Compound, Symmetry, Theory, Result
tetragonal Al1 Bi1 Co2 Nb2, I-42d, DFT-r2SCAN, magnitude of e²qQ/h at the Co site 46.2 MHz; highest ν_NQR(Co) 8.94 MHz; V_zz(Al) -0.65 ×10²¹ V/m²; quadrupole asymmetry parameter for aluminum 0.00; magnitude of e²qQ/h at the Al site 2.29 MHz; highest ν_NQR(Al) 0.686 MHz
trigonal Ga2 Pt1 Rh2, P-3m1, DFT-r2SCAN, reflectivity (450 nm) 51 %; reflectivity (550 nm) 54 %; reflectivity (633 nm) 55 %; reflectivity (650 nm) 56 %